| Formula | Symmetry | Method | Result |
|---|---|---|---|
| La2Ti2O7 (lanthanum titanium oxide) | C2/m, monoclinic | r²SCAN | m*_DOS (electrons) 8.7 mₑ; effective conduction band density of states (300 K) 6.4e+20 per cm³; splitting between the lowest and second-lowest conduction bands 0.00 eV; effective mass (holes) 2.6 mₑ; valence band DOS mass 4.1 mₑ; valence-band effective DOS at 300 K 2.1e+20 per cm³ |
| LiSmO2 | P21/c | r²SCAN | m*_DOS (electrons) 2.4 mₑ; effective conduction band density of states (300 K) 9.6e+19 per cm³; splitting between the lowest and second-lowest conduction bands 0.26 eV; effective mass (holes) 1.6 mₑ; valence band DOS mass 2.2 mₑ; valence-band effective DOS at 300 K 8.5e+19 per cm³ |
| Li-Mg-Ga compound Li4MgGa | P6/mmm, hexagonal | r²SCAN | mean net atomic charge of Li from Bader analysis 0.83 e; mean net atomic charge of Mg from Bader analysis -0.07 e; mean net atomic charge of Ga from Bader analysis -3.25 e |
| SrCaS2 (strontium calcium sulfide) | P4/mmm, tetragonal | r2SCAN+rVV10 | Sr-site V_zz 0.048 ×10²¹ V/m²; EFG asymmetry (Sr) 0.00; magnitude of C_Q(Sr) 0.355 MHz; highest pure quadrupole resonance frequency of strontium 0.059 MHz; Ca-site V_zz -0.062 ×10²¹ V/m²; EFG asymmetry (Ca) 0.00 |
| WAlGe (tungsten aluminum germanide) | F222, orthorhombic | r²SCAN | ⟨V_Bader⟩(W) 21.5 Å^3; ⟨V_Bader⟩(Al) 6.8 Å^3; ⟨V_Bader⟩(Ge) 16.7 Å^3 |
| Ca2Sc2Bi2S (calcium scandium bismuth sulfide) | I4/mmm, tetragonal | r2SCAN+rVV10 | bulk modulus 52.2 GPa |
| Rb2KAlAs2 (rubidium potassium aluminum arsenide) | Ibam, orthorhombic | r2SCAN+rVV10 | single-crystal elastic constant C44 9.4 GPa; single-crystal elastic constant C55 16.2 GPa; single-crystal elastic constant C66 10.0 GPa |
| C14H10CuN4O6S2 | P-1 | r2SCAN+rVV10 | Cu-site V_zz -15.8 ×10²¹ V/m²; EFG asymmetry (Cu) 0.48; magnitude of C_Q(Cu) 84.3 MHz; highest pure quadrupole resonance frequency of copper 43.7 MHz |
| CsAgGa2Cl8 (cesium silver gallium chloride) | P-3, trigonal | r2SCAN+rVV10 | Ga-site V_zz 0.019 ×10²¹ V/m²; EFG asymmetry (Ga) 0.00; magnitude of C_Q(Ga) 0.078 MHz; highest pure quadrupole resonance frequency of gallium 0.039 MHz |
| Ti3BiH (titanium bismuth hydride) | Pm-3m, cubic | r²SCAN | number of electrons in occupied 3d states per Ti atom 3.1; Ti 3d-band center vs. E_F (occupied states) -1.49 eV; number of electrons in occupied 6s states per Bi atom 1.6; Bi 6s-band center vs. E_F (occupied states) -12.23 eV; number of electrons in occupied 6p states per Bi atom 3.8; Bi 6p-band center vs. E_F (occupied states) -4.06 eV |
| C5H13ClN2O2S | P21/m, monoclinic | HSE | calculated min. direct gap 6.88 eV; calculated band gap including spin-orbit coupling 6.88 eV |
| MnNiRhGe (manganese nickel rhodium germanide) | I-4m2, tetragonal | r²SCAN | number of electrons in occupied 3d states per Mn atom 5.6; Mn 3d-band center vs. E_F (occupied states) -2.98 eV; number of electrons in occupied 3d states per Ni atom 8.9; Ni 3d-band center vs. E_F (occupied states) -2.26 eV; number of electrons in occupied 4d states per Rh atom 8.5; Rh 4d-band center vs. E_F (occupied states) -3.21 eV |